## Ge(111), with one H on each top Ge atom, etch step (*Ge)SiI3 + H2O(g) → *GeH + SiI3(OH)(g) (H2O breaking the last Si-Ge back bond), 1.25 nm² cell
RPBE//r²SCAN+rVV10 results
remark: r2SCAN+rVV10 missed its lab check on barriers
energy barrier from the adsorbed reactants to the transition state: 1.44 eV
E(TS) − E(separated reactants): 1.53 eV
reverse barrier from the adsorbed products: 2.26 eV
overall reaction barrier, taken as the greatest climb from any state to a later one on the energy profile including desorption: 1.53 eV

## non-crystalline In–Ga–Zn oxide with [In]:[Ga]:[Zn] = 4:2:3, mean spectrum of 8 random O atoms, melt-quench model no. 5, without defects, 1 eV smearing, energy calibration from the experimental ZnO peak position
LAK with a full core hole on r²SCAN geometries results
remark: not checked against measurements; a learned potential made the glass
oxygen K-edge photoabsorption cross section at peak 1 of 3: 0.92 Mb
O K-edge XANES peak height (absolute cross section, 2nd of 3 peaks): 0.83 Mb
σ_peak (O K-edge XAS, peak 3 of 3): 0.70 Mb

## N dangling bond (backed by two Ga and one Al) with Se in place of the N near the interface of Al2O3 on Al0.25Ga0.75N(0001), 1.3 Å from the Al2O3/N-face Al0.25Ga0.75N(000-1) interface (interface 2), on the Al0.25Ga0.75N side
HSE06 results
remark: one site in one model
total spin moment in charge state +1: 1 Bohr magnetons
length of the shortest bond formed by the Se atom, with Al, charge state +1: 2.388 Å
IAO charge on the selenium atom (q = +1): 0.09 e
largest Hirshfeld atomic magnetic moment, on Se, in charge state +1: 0.36 Bohr magnetons

## non-crystalline In–Ga–Zn oxide with [In]:[Ga]:[Zn] = 1:3:6, O atom (bonded to 4 Zn; 3.48 Å from the defect) at an O vacancy (charge +2; the missing O was bonded to 1 Ga and 3 Zn; nearest metals Zn at 2.0 Å, Zn at 2.5 Å, Zn at 2.8 Å, Zn at 2.8 Å and Ga at 3.0 Å)
r2SCAN results
remark: such values missed their lab check; a learned potential made the glass; includes a lasting rearrangement of the glass
oxygen-17 quadrupolar coupling C_Q: -1.61 MHz
electric field gradient asymmetry parameter: 0.48

## a-In-Ga-O (cation ratio In:Ga = 2:1), O atom (bonded to 2 In and 1 Ga; 3.76 Å from the defect) at interstitial H (charge -1; as H on metal; nearest metals Ga at 1.6 Å, In at 2.3 Å, In at 2.9 Å, In at 3.5 Å and In at 3.6 Å)
r2SCAN results
remark: such values missed their lab check; a learned potential made the glass; usually not the lowest form at this charge; includes a lasting rearrangement of the glass
oxygen-17 quadrupolar coupling C_Q: 5.64 MHz
electric field gradient asymmetry parameter: 0.45

## Au-decorated bcc Mo Σ3(110) twist GB, one segregated atom for every 0.84 nm² of boundary
r2SCAN results
remark: only its sign was checked against measurements
Rice-Wang ΔW_sep per solute, most favorable free-surface site on either side of the fracture (< 0 embrittling): -1.28 eV
segregation-induced change in ideal work of fracture per unit area, solute at its most stable site on either fracture surface: -0.24 J m-2

## 4H-silicon carbide, boron atom occupying a carbon lattice site next to a phosphorus atom occupying a silicon lattice site, 4H polytype, charge 0, C3v symmetry, atom: the defect's P, with 3 C and 1 B as neighbours
r2SCAN results
on-site force constant along the stiffest axis (all other atoms fixed): 31.8 eV/Å²
second-largest eigenvalue of the single-atom Hessian (all other atoms frozen): 27.9 eV/Å²
on-site force constant along the softest direction (all other atoms fixed): 27.6 eV/Å²

## clean (0001) face of Al2O3 in the alpha phase, surface Al atom (bonded to 3 O, and to N of the adsorbate; 0.4 Å above the adsorbate-free surface's top heavy atom; one of 3 alike) beside intact adsorbed Al(NMe2)3, adsorbed at a surface density of 0.73 × 10¹⁴ per cm²
PBEsol ΔSCF on r²SCAN+rVV10 geometries results
remark: its lab check passed, but had no case like this; partly dissociated, with a bond stretched by over 18%
aluminum 2p3/2 core-electron binding energy shift (ΔCEBE) from the same level in the substrate: -0.23 eV

## orthorhombic ZrSi2 (zirconium disilicide) [Cmcm], carbon trapped by the zirconium vacancy, C coordinated by 3 Si and 1 Zr
r2SCAN results
remark: not checked against measurements
interstitial C–vacancy binding energy without zero-point correction (positive = attractive): 1.21 eV
vacancy trapping energy of interstitial carbon with zero-point correction (positive when trapping is favorable): 1.22 eV

## monoclinic gallia, calcium atom occupying a gallium lattice site next to an indium atom occupying a gallium lattice site, charge +1, spin 1, on the Ga site with 6 O at a mean 2.00 Å and the Ga site with 6 O at a mean 2.00 Å, about C1 symmetry, nucleus: Ga with 4 O at 1.80 to 1.91 Å, 1.91 Å from the atom with the most spin
DD-PBE0 on HSE06 geometries results
remark: the isotropic part lacks core polarization
A_iso(⁶⁹Ga): -37.4 MHz
axial hyperfine coupling constant b of ⁶⁹Ga (with A∥ = a + 2b): 0.96 MHz

## (0001)-oriented LaF3 surface, ligand transfer F* + SiHCl3 → Cl* + SiHFCl2, which hands Cl to a top La atom (originally bonded to 9 F), 1.33 nm^2 surface supercell
ωB97M-V//r²SCAN+rVV10 results
remark: r2SCAN+rVV10 missed its lab check on barriers; a higher saddle may lie on the way; a more strongly bound state lies off this path; other bonds change too
effective barrier including desorption, defined as the largest rise from any state to a later state: 0.55 eV

## non-crystalline In–Ga–Zn oxide with [In]:[Ga]:[Zn] = 3:1:1, O atom (neighbours Ga at 1.85 Å (which has 4 O), Ga at 1.88 Å (5 O), Ga at 1.99 Å (5 O)), melt-quench model no. 7, without defects, 1 eV smearing, energy calibration from the experimental ZnO peak position
r²SCAN with a full core hole results
remark: not checked against measurements; a learned potential made the glass
oxygen K-edge photoabsorption cross section at peak 1 of 2: 1.29 Mb
O K-edge XANES peak height (absolute cross section, 2nd of 2 peaks): 0.63 Mb